According to DFT-r2SCAN, the molybdenum carbide Mo2C [Pn-3m] has a root-mean-square Fermi velocity of 4.77 10⁵ m/s, a plasma frequency along a of 5.02 eV, a plasma frequency along b of 5.02 eV and a plasma frequency along c of 5.02 eV. According to DFT-HSE06, TlMg2SbO6 [R-3] has a theoretical band gap of 3.12 eV.